## TaInS₂ in P6̄m2, no. 187
linear response in PBEsol results
electron-phonon coupling λ: 0.45

## KBi in Pmma
vdW-DF-cx results
calculated band gap: 0.0 eV

## CuZr₂ in I4/mmm, no. 139
DFT (PBE) results
density: 6.99 g/cm³
energy above competing phases: -41 meV/atom
cohesive energy: 5.45 eV/atom
states at Fermi level: 0.57 per eV per atom

## Ni₂Pa in Fd3̄m, no. 227
PET-OMat, Reuss's bound at 300 K, on a structure that the potential relaxed and DFT didn't results
Reuss bulk modulus at 300 K by a learned potential: 144.4 GPa

## PtScGe in Pnma, no. 62
r2SCAN meta-GGA results
root-mean-square Fermi velocity: 5.39 10⁵ m/s
ratio of the highest to the lowest plasma frequency: 1.46

## PtSrAs in P2₁3, no. 198
DFT (PBEsol) results
magnetic moment: 0.0 μB per atom

## SnS₈F₂ in P1, no. 1
HSE06 hybrid DFT results
calculated band gap: 3.2 eV

## OsCo₃Sb₁₂ in R3̄, no. 148
PBEsol, quasi-harmonic to first order results
mean linear thermal expansion at 300 K by PBEsol: 8.1 10⁻⁶/K
mean linear thermal expansion from 300 to 1000 K by PBEsol: 8.6 10⁻⁶/K
mean Grüneisen parameter at 300 K by PBEsol: 1.38
thermal pressure coefficient at 300 K by PBEsol: 2.36 MPa/K

## Al₂CaP₂ in P6₃/mmc, no. 194
HSE06 hybrid DFT results
calculated band gap: 0.8 eV

## (NF4)(BrF4) in I-4
r2SCAN+D4 results
volume: 17 Å³ per atom

## Bi3O4Cl in P4/mmm
r2SCAN+rVV10 results
magnetic moment: 0.0 μB per atom

## CuBaSbSe₃ in Cc, no. 9
HSE06 hybrid DFT results
volume: 27 Å³ per atom